First-principles data

Formula	Case	Theory	Remark	Energy of adsorption before reaction (negative = favourable) [eV]	E(product) − E(separated reactants) [eV]
(0001)-oriented α-quartz (SiO2) with surface fluorine at an areal density of 9.7 atoms/nm²	etch step (*O)2SiF2 + CF4(g) → (*O)SiF3 + *OCF3 (CF4 breaking the Si-O back bond), A_cell = 1.44 nm²	HSE06-D3(BJ)//r2SCAN+rVV10 with a CCSD(T) cluster correction	not checked against measurements	-0.13	1.65